RbV4O10 (space group P-1) / PBE0 / volume: 13.9 Å³/atom